Simulation summary

Q: What does DFT (PBEsol) give for Ca<sub>3</sub>Cu<sub>2</sub>Mn<sub>2</sub>As<sub>4</sub> (P-3m1)?
A: The D(E) averaged from about 0.4 eV below to about 0.4 eV above E<sub>F</sub> is 0.321 states/eV per atom and the largest atomic spin magnetic moment is 3.408 μB.

Q: What does HSE06 hybrid DFT give for a Ru-on-Fe substitution (RuFe) (next to 7 Al and 3 Fe) in LaFe<sub>5</sub>Al<sub>7</sub> (C2) (1 of 10 replaced)?
A: The D(E) averaged from about 0.4 eV below to about 0.4 eV above E<sub>F</sub> is 0.309 states/eV per atom, the electron spin polarization in an energy window around E<sub>F</sub> is -19.60 %, the total magnetic moment per cell is 23.25 μB and the largest atomic spin magnetic moment is 3.065 μB.

Q: What does DFT (PBEsol) give for a Te-on-S substitution (TeS) (site 1 of 2) in Sc<sub>8</sub>P<sub>3</sub>S<sub>4</sub>O (R-3m) (1 of 8 replaced)?
A: The D(E) averaged from about 0.4 eV below to about 0.4 eV above E<sub>F</sub> is 0.399 states/eV per atom.

Q: What does DFT (PBEsol) give for NbRh<sub>3</sub>Co<sub>3</sub>Al (Amm2)?
A: The D(E) averaged from about 0.4 eV below to about 0.4 eV above E<sub>F</sub> is 1.171 states/eV per atom.

Q: What does DFT-LDA give for a neutral vacancy on the Cu sublattice (VCu) in Ba<sub>2</sub>AuCu (Pmc2<sub>1</sub>) (simulation box of 32 atoms)?
A: The D(E) averaged from about 0.4 eV below to about 0.4 eV above E<sub>F</sub> is 0.649 states/eV per atom.

Q: What does r2SCAN meta-GGA give for a S-on-O substitution (SO) (next to 2 Ru) in Ba<sub>3</sub>ZrRu<sub>2</sub>O<sub>9</sub> (P6<sub>3</sub>/mmc) (1 of 18 replaced)?
A: The D(E) averaged from about 0.4 eV below to about 0.4 eV above E<sub>F</sub> is 0.434 states/eV per atom.

Task: estimate the DFT-LDA result for Mo2FeB2 (P4/mbm).
Answer: D(E) averaged from about 0.4 eV below to about 0.4 eV above E<sub>F</sub> 0.609 states/eV per atom, electron spin polarization in an energy window around E<sub>F</sub> -28.70 % and largest atomic spin magnetic moment 1.452 μB

Q: What does r2SCAN meta-GGA give for Pt<sub>2</sub>Co<sub>3</sub>Ni<sub>2</sub>Al<sub>7</sub> (P2/m)?
A: The D(E) averaged from about 0.4 eV below to about 0.4 eV above E<sub>F</sub> is 0.270 states/eV per atom, the electron spin polarization in an energy window around E<sub>F</sub> is 11.26 %, the largest atomic spin magnetic moment is 1.181 μB and the excess enthalpy over a mechanical mixture of P2/m Pt<sub>2</sub>Ni<sub>5</sub>Al<sub>7</sub> and P2/m Pt<sub>2</sub>Co<sub>5</sub>Al<sub>7</sub> is -6.129 meV per atom.

Q: What does HSE06 hybrid DFT give for a Zn-on-Cu substitution (ZnCu) in Ba<sub>2</sub>Pd<sub>6</sub>CuP (R-3m) (1 of 4 replaced)?
A: The D(E) averaged from about 0.4 eV below to about 0.4 eV above E<sub>F</sub> is 0.330 states/eV per atom.

Q: What does DFT (PBEsol) give for a neutral Bi vacancy (5-fold site) in Hf2GaBi3 (P-4m2) (24-atom cell)?
A: The D(E) averaged from about 0.4 eV below to about 0.4 eV above E<sub>F</sub> is 0.502 states/eV per atom.

Task: estimate the DFT-LDA result for a Zr-on-Hf substitution (ZrHf) (site 2 of 4) in Hf<sub>4</sub>S<sub>3</sub>Se<sub>4</sub>Te (P3m1) (Zr doping level: 6.25%) (remark: doubtful: the k-mesh, or the interpolation on it, may be too coarse).
Answer: D(E) averaged from about 0.4 eV below to about 0.4 eV above E<sub>F</sub> 0.157 states/eV per atom

Task: estimate the HSEsol result for a Zr-on-Ti substitution (ZrTi) (site 2 of 2) in Ti<sub>8</sub>GaC<sub>4</sub> (I4/m) (Zr doping level: 12.5%).
Answer: D(E) averaged from about 0.4 eV below to about 0.4 eV above E<sub>F</sub> 0.399 states/eV per atom